Calculated properties

bare, unpassivated (110) InAs, C atom (in C6H14N; bonded to 3 H and C; one of 4 alike) of the adsorbed product of the step SiH3(NiPr2) → SiH3* + NiPr2*, adsorbed at an areal density of 0.64/nm²
functional: r2SCAN+rVV10
remark: the product may have lower forms
internuclear distance of the carbon-hydrogen bond: 1.09 Å
bonded C–C distance: 1.53 Å
z coordinate relative to the highest non-hydrogen atom of the slab without adsorbate: 3.0 Å

gaseous FeCl, name: iron monochloride
functional: G0W0@ωB97X-D3(BJ)//ωB97X-D3(BJ)
remark: not checked against measurements; a ground state's spin is unsure
E_B of occupied level 7 (numbered from the HOMO, degenerate levels grouped): 13.4 eV
E_B of occupied level 8 (numbered from the HOMO, degenerate levels grouped): 14.4 eV
E_B of occupied level 9 (numbered from the HOMO, degenerate levels grouped): 15.1 eV
E_B of occupied level 10 (numbered from the HOMO, degenerate levels grouped): 15.4 eV
E_B of occupied level 11 (numbered from the HOMO, degenerate levels grouped): 24.0 eV

alpha-alumina in R-3c, substitutional Bi impurity at the Al site, charge +1, spin 1/2, about C3 symmetry, nucleus: Bi with 6 O at 2.08 to 2.22 Å, part of the defect and with the most spin
functional: DFT-HSE06
remark: the isotropic part lacks core polarization
²⁰⁹Bi hyperfine coupling, principal component smallest in absolute value: 30444 MHz
second-largest-magnitude principal hyperfine constant of ²⁰⁹Bi: 30444 MHz
largest-magnitude principal value of the ²⁰⁹Bi hyperfine tensor: 30561 MHz

yttrium-doped HfO2 in the polar Pca2_1 phase, Y on 6.25% of cation sites with compensating V_O on 1.56% of O sites, (001) film, +3% biaxial strain, Hf30Y2O63 SQS cell, homogeneous polarization switching via Pbcm with O crossing the cation planes
functional: r2SCAN+rVV10
remark: not checked against measurements
polarization reversal barrier: 171.6 meV per formula unit
reaction energy of polarization switching, E_final − E_initial, without dopant rearrangement: 4.5 meV per formula unit
P_sp (half the switching charge along c): 73.0 μC/cm²